First-principles data

MACE-MPA-0 (machine-learned potential) gives Ta$_{2}$Si [I4/mcm, no. 140] (+2% (100) biaxial strain, out-of-plane dimension fixed) a lowest optical phonon frequency at Γ (imaginary shown as negative) of 77.94 cm^-1.
DFT (PBE) predicts that cubic CeO$_{2}$ (ε_[110] = -1%, uniaxial) has a density ρ of 7.005 g/cm3, a ⟨d$_{NN}$⟩ of 2.355 Å, a minimum distance from O to its nearest neighbors of 2.355 Å, a d$_{max}$ from O to its first coordination shell of 2.378 Å and a strain averaged over the two transverse directions of 0.359 %. In the lab, unstrained CeO2 (Fm-3m) shows a density of 7.3 g/cm³ (approximate).
MS2 predicts that phenacite-type Ge$_{3}$N$_{4}$ (remark: doubtful: it includes the strain energy of another functional's geometry) has an enthalpy of formation of -0.2 eV/atom. When Ge3N4 (phase not stated) is measured, the formation enthalpy is -15.1 kcal/mol (298 K).
DFT (PBE) gives Fe4GeSi3 [R3] (+3% biaxial strain in the (0001) plane, other dimensions held) a strain energy of 28.80 meV/atom and an average of the two in-plane principal stresses (tension taken as positive) of 12.36 GPa.
DFT (r2SCAN) gives a nanosheet of BN (in-plane ε$_{xx}$ = ε$_{yy}$ = +1%) a strain energy of 5.860 meV/atom and an average in-plane stress σ$_{2D}$ (+ tensile, − compressive) of 3.524 N/m.
WC predicts that Heusler SnNiCu$_{2}$ has a mean density of states in a window of roughly ±0.2 eV centred on E$_{F}$ of 0.430 states/eV per atom and an average Fermi velocity of 7.464 10⁵ m/s.
DFT (PBE) predicts that MgZnAl4O8 [F-43m] has a lowest optical phonon frequency at Γ (imaginary shown as negative) of 197.8 cm^-1.
PBE+D3(BJ) predicts that 3R-InCuO$_{2}$ (+1% biaxial strain parallel to (10$\bar{1}$0)) has a strain energy of 1.943 meV/atom and an average of the two in-plane principal stresses (tension taken as positive) of 2.556 GPa.
HSEsol gives Ca3Zn6As3BiP2 [P31m] (+1.6% uniaxial strain along [11-20], other dimensions held) a calculated minimum direct energy gap of 0.904 eV.
DFT-LDA gives InAlSb2 [P-4m2] a volume of 31 A^3/atom.
PET-OMat-S (machine-learned potential) gives MnPt$_{2}$Fe [Pmmm, no. 47] (ε_[010] = -2%, uniaxial) a volume of 13 A^3/atom.
PET-OMAD-S (machine-learned potential) gives YLaO$_{3}$ [P$\bar{3}$m1, no. 164] (sheared by +3.38% between the [11$\bar{2}$0] and [1$\bar{1}$00] axes) a strain energy of 2.235 meV/atom and a shear stress component of 1.291 GPa.
PET-OMAD-S (machine-learned potential) predicts that PtSn$_{3}$S$_{8}$ [R$\bar{3}$m, no. 166] (+1.6% (0001) biaxial strain, out-of-plane dimension fixed) (remark: without LO-TO splitting) has a highest optical phonon frequency at Γ of 327 cm^-1.
DFT (r2SCAN) predicts that ZnNi [P4/mmm, no. 123] (constrained to the PdZn lattice) has a mean density of states in a window of roughly ±0.2 eV centred on E$_{F}$ of 0.338 states/eV per atom, an average Fermi velocity of 7.068 10⁵ m/s and a highest spin magnetic moment among all atomic sites of 0.000 μ_B.
PBE+D3(BJ) gives In4SeS3 [P3m1] a volume of 27 A^3/atom.
rev-vdW-DF2 predicts that SnMgS$_{2}$ [P4mm, no. 99] has an enthalpy of formation of -0.8 eV/atom.
DFT (PBE) predicts that ScY$_{2}$AsN$_{4}$ [Pmm2, no. 25] (remark: doubtful: the gap is so narrow that the bands may be inverted) has a directionally averaged hole effective mass (harmonic mean) of 0.212 m0.
DFT (PBEsol) predicts that MgZn3S2Se2 [P3m1] (+3% uniaxial strain along [1-100]) has a lattice parameter a of 4.002 Å, a c lattice constant of 12.88 Å, a density ρ of 4.199 g/cm3, a ⟨d$_{NN}$⟩ of 2.395 Å, a minimum distance from S to its nearest neighbors of 2.329 Å and a d$_{max}$ from S to its first coordination shell of 2.451 Å.
DFT (r2SCAN) predicts that anatase-type ZrO2 [I41/amd] has a density ρ of 4.741 g/cm3, a ⟨d$_{NN}$⟩ of 2.074 Å, a lattice parameter a of 4.015 Å, a c lattice constant of 10.71 Å and a mean bond length between the Zr site and its 6 nearest neighbours of 2.101 Å. When ZrO2 (monoclinic, P21/c) is measured, the density is 5.7 g/cm³ (given as specific gravity).
DFT (PBE) predicts that Heusler Zn$_{2}$CuAu (ε_[111] = +1%, uniaxial) (remark: doubtful) has a strain energy of -0.016 meV/atom and an axial stress under uniaxial loading (tensile positive) of 0.650 GPa.
DFT (r2SCAN) gives HgCdSSe [P3m1, no. 156] an enthalpy of formation of -0.5 eV/atom.
DFT (PBE) predicts that Ti$_{2}$SiGe [P2/m, no. 10] (ε_[100] = -1.2%, uniaxial) has a lattice parameter a of 2.840 Å, a unit-cell edge length b of 3.805 Å, a c lattice constant of 5.762 Å, a density ρ of 5.320 g/cm3, a ⟨d$_{NN}$⟩ of 2.625 Å and a minimum distance from Si to its nearest neighbors of 2.605 Å.
DFT-LDA predicts that HfSe$_{2}$ [Pa$\bar{3}$, no. 205] (remark: doubtful) has a G$_{H}$ of 33.79 GPa, a Hill-averaged Young's modulus of 91.48 GPa, a ν$_{H}$ of 0.354, a v$_{L}$ (polycrystal) of 4.262 km s⁻¹, a polycrystalline transverse sound velocity of 2.028 km s⁻¹ and an elastic Debye temperature θ$_{D}$ of 240.0 K.
DFT (PBE) gives Li2TaNbO6 [R3] (+1% biaxial strain in the (0001) plane) a lattice parameter a of 5.241 Å, a c lattice constant of 13.88 Å, a density ρ of 5.789 g/cm3, a ⟨d$_{NN}$⟩ of 1.949 Å, a minimum distance from Nb to its nearest neighbors of 1.903 Å and a d$_{max}$ from Nb to its first coordination shell of 2.126 Å.
PET-OMAD-S (machine-learned potential) predicts that VTaLi$_{2}$S$_{6}$ [R3, no. 146] has a volume of 18 A^3/atom.
rev-vdW-DF2 gives Pd2Se3S [Pc] (at 1 GPa) a d$_{max}$ from S to its first coordination shell of 2.387 Å and a volume strain ε$_{V}$ of -2.810 %.
DFT (PBE) gives Al$_{8}$EuCa [Cmmm, no. 65] a mean density of states in a window of roughly ±0.2 eV centred on E$_{F}$ of 0.347 states/eV per atom, a spin polarisation of the electronic states near the Fermi level of 17.00 % and a highest spin magnetic moment among all atomic sites of 6.543 μ_B.
DFT-LDA gives AlSc$_{2}$B$_{3}$N$_{6}$ [P3m1, no. 156] an enthalpy of formation of -0.8 eV/atom.
GFN1-xTB (tight binding) gives ScB$_{3}$N$_{4}$ [Imm2, no. 44] (constrained to the AlB$_{3}$N$_{4}$ lattice) a calculated minimum direct energy gap of 0.573 eV.
CHGNet 0.3.0+D3(BJ) (machine-learned potential) gives MoWSe$_{4}$ [C2/m, no. 12] (ε_[010] = -4.5%, uniaxial) a volume of 20 A^3/atom.
DFT (PBEsol) predicts that Sb$_{2}$B$_{3}$N$_{5}$ [R3m, no. 160] (2.5 GPa) has a mean density of states in a window of roughly ±0.2 eV centred on E$_{F}$ of 0.264 states/eV per atom.
DFT (PBEsol) predicts that ZnCdTe$_{2}$ [P3m1, no. 156] (-1.5% biaxial strain parallel to (0001)) has a lattice parameter a of 4.344 Å, a c lattice constant of 7.375 Å, a density ρ of 5.966 g/cm3, a ⟨d$_{NN}$⟩ of 2.660 Å, a minimum distance from Te to its nearest neighbors of 2.622 Å and a d$_{max}$ from Te to its first coordination shell of 2.781 Å.